Computed values

A15 Nb3Sn | DFT-r2SCAN | magnetisation μ_0M 0.081 T | spin polarization P at the Fermi energy -19 %
cubic SrVO3 | DFT-r2SCAN | magnetisation μ_0M 0.21 T | spin polarization P at the Fermi energy 99 %
Magnéli phase V4O7 | r²SCAN+U | magnetisation μ_0M 0.63 T
Y9In3N2 [P-3m1] | DFT-r2SCAN | magnetisation μ_0M 0.064 T | spin polarization P at the Fermi energy 30 %
Ba4Ir3O10 [Cmce] | DFT-r2SCAN | magnetisation μ_0M 0.046 T | spin polarization P at the Fermi energy -97 %
V-Zn-Ga compound VZnGa2 [I-4m2] | DFT-r2SCAN | magnetisation μ_0M 0.20 T | spin polarization P at the Fermi energy -95 %